DFT results

MoP2O7 (C2) by r²SCAN+U => density 3.71 g/cm^3, energy above the lowest-energy combination of other phases 20 meV per atom